1. In5SnSb3Te (P1), -3.6% [010] uniaxial strain: hybrid DFT (HSE06) calculated E_gap 0.21 eV
2. InBSb2 (P-4m2), -0.8% [001] uniaxial strain: DFT (r2SCAN) calculated E_gap 0.00 eV
3. Si2Al (P4/mmm), with the lattice vectors of Ga2Al: SOGGA density of states N(E) averaged over approximately EF ± 0.2 eV 0.486 states/eV per atom, direction-averaged Drude plasma frequency 11.59 eV, ħω_p,ab 11.53 eV, c-axis Drude plasma frequency 11.72 eV, orientation-averaged ρλ product 5.068 10⁻¹⁶ Ω m², basal-plane ρλ 5.220 10⁻¹⁶ Ω m²
4. Zn5S2SeTe2 (R3m): LAK calculated E_gap 1.13 eV